DFT results

3C-SiC (F-43m), I on C's site, charge +3, no free-carrier scattering, 1e20 defects/cm³ | PBEsol (partly with r²SCAN force constants) + T-matrix and Boltzmann transport (remark: the same calculation in r2SCAN missed its lab check on dopants that give free carriers; the defect's scattering is probably a little low; from a small supercell, whose images affect the defect strongly) | mean inverse phonon lifetime at 2 THz from defect-induced force-constant changes alone 0.14 ns⁻¹ | mean inverse phonon lifetime at 3 THz from defect-induced force-constant changes alone 0.82 ns⁻¹ | mean inverse phonon lifetime at 4 THz from defect-induced force-constant changes alone 3.3 ns⁻¹ | mean inverse phonon lifetime at 6 THz from defect-induced force-constant changes alone 79 ns⁻¹ | mean inverse phonon lifetime at 8 THz from defect-induced force-constant changes alone 170 ns⁻¹ | mean inverse phonon lifetime at 12 THz from defect-induced force-constant changes alone 92 ns⁻¹